First-principles data

PdTe2Cl6 (space group P-1)
functional: PBEsol
refractive index from the PBEsol electronic dielectric constant: 2.24
energy of the lowest phonon connecting the band edges: 3.7 meV

molybdenum difluoride dioxide (space group Fmm2)
functional: PBEsol
refractive index from the PBEsol electronic dielectric constant: 1.95
energy of the lowest phonon connecting the band edges: 11.7 meV

SrPb(BO3)2 (space group R-3)
functional: PBEsol
refractive index from the PBEsol electronic dielectric constant: 1.98
energy of the lowest phonon connecting the band edges: 8.3 meV